Computed values

| Crystal | Symmetry | Theory | Remark | Maximum zone-center phonon frequency (no LO-TO splitting) [cm^-1] |
|---|---|---|---|---|
| BiNiO3 | P-1 | r2SCAN+U | without LO-TO splitting | 559 |
| Sr4V4O11 | C2 | DFT-r2SCAN | without LO-TO splitting | 814 |
| Li2ZrWO6 | R3 | DFT-r2SCAN | without LO-TO splitting | 895 |
| Ba2Ta2O7 | Cmcm | DFT-r2SCAN | without LO-TO splitting | 866 |
| CuAlGeSe4 | I-4 | r2SCANh | without LO-TO splitting | 366 |
| Al3BN4 | Cm | DFT-r2SCAN | without LO-TO splitting | 849 |
| CaYO2(O2) | Cm | DFT-r2SCAN | without LO-TO splitting | 1198 |
| ilmenite-type MgSnO3 | R-3 | r2SCANh | without LO-TO splitting | 655 |
| Pt4SeS3 | P-4m2 | DFT-r2SCAN | without LO-TO splitting | 460 |
| Na4MgIn(PO4)3 | R3c | DFT-HSE06 | without LO-TO splitting | 1199 |
| Sr5Nb2O10 | Cmc21 | r2SCANh | without LO-TO splitting | 820 |
| La3YO6 | R-3 | DFT-HSE06 | without LO-TO splitting | 563 |
| Mn3(BO3)2 | Pnnm | r2SCAN+U | without LO-TO splitting | 1276 |
| Y3In2Ga3O12 | Ia-3d | r2SCANh | without LO-TO splitting | 732 |
| MgCdSe2 | P-4m2 | r2SCANh | without LO-TO splitting | 285 |
| orthorhombic GeS2 | Fdd2 | r2SCAN+rVV10 | without LO-TO splitting | 434 |